DFT results

WMo3O12, sheet, -2% biaxial strain in its plane | GLLB-SC | conduction-band effective mass 0.51 mₑ
ZrPdTe₄ (P2/m, no. 10) | PBEsol | N(E) within ~0.2 eV of E_F 0.563 states/eV per atom